{"compound": "H interstitial near the amorphous HfO2/amorphous In3GaZn2O8 interface", "system": "3.0 Å into the amorphous In3GaZn2O8 from interface 1, bonded to 1 O at charge +1, bonded to 1 Hf + 1 Zn at charge -1", "method": "HSE06", "remark": "one site in one model; one charge is only metastable; this method missed its lab check", "transition level above valence band of amorphous In3GaZn2O8 (+1/0) [eV]": 5.32, "transition level below conduction band of amorphous In3GaZn2O8 (+1/0) [eV]": -3.06, "transition level above valence band of amorphous HfO2 (+1/0) [eV]": 5.62, "transition level below conduction band of amorphous HfO2 (+1/0) [eV]": -0.07}
{"compound": "V_O with added H near the a-Al2O3/a-In3GaZn2O8 interface", "system": "0.4 Å into the amorphous Al2O3 from interface 1", "method": "r²SCAN", "remark": "one site in one model; one charge is only metastable; the passivant doesn't stay bonded at the defect; includes a wider rearrangement of the stack; its depth differs with its charge; the same calculation in HSE06 missed its lab check", "transition level above valence band of amorphous In3GaZn2O8 (+3/+1) [eV]": 2.25}